{"formula": "clean c-TaN(100) substrate, distorted, after HCOOH adsorption", "case": "0.65 intact molecules per nm²", "xc": "r2SCAN+rVV10", "remark": "the thin slab distorts; the surface is metastable, as it has a lower form; at best metastable, as a reacted form is lower in r2SCAN+rVV10", "shortest bond length between an O atom of the adsorbate and an Ta atom of the surface [Å]": 2.09, "shortest bond length between an C atom of the adsorbate and an N atom of the surface [Å]": 1.46, "largest C-O bond length change upon adsorption [Å]": 0.205, "largest O-H bond length change upon adsorption [Å]": -0.002, "largest C-H bond length change upon adsorption [Å]": 0.000}